DFT results

A Pd-on-Ir substitution (site 3 of 3) in Ir<sub>3</sub>Ru<sub>3</sub>W<sub>2</sub> (Pm) (1 of 12 replaced) was studied in hybrid DFT (HSE06), where its substitution energy equals 0.88 eV.
Within PET-OMat-S (machine-learned potential), Co<sub>2</sub>Fe<sub>3</sub>MnSi<sub>2</sub> (P-4m2) is found to have an energy of mixing from Mn2CoSi and Fe2CoSi in the F-43m structure of -6.169 meV/atom.